formula, system, theory, remark, shortest bond from adsorbate Cl to surface Ta [Å], "largest Si-Cl bond length change, adsorbed minus free molecule [Å]", largest adsorption-induced change in Si-Si bond length [Å]
Si2Cl6 on an otherwise clean Ta(110) surface, "coverage 0.81 per nm², intact", r2SCAN+rVV10, "at best metastable, as a reacted form is lower in r2SCAN+rVV10", 2.83, 0.044, 0.036